crystal & case & method & remark & energy of the proposed path's top above the adsorbed reactant [eV] & energy of the proposed path's top relative to the gas-phase reactant [eV] \\
\hline
the reaction Mo(CO)6* → Mo(CO)5* + CO* on Mo(110) precovered with 4.6 NH per nm² & 1.75 nm² cell & optB88-vdW//rev-vdW-DF2 & the same calculation in rev-vdW-DF2 missed its lab check on clean surfaces' barriers; no saddle, as the path falls straight to the products & 0.14 & -4.12 \\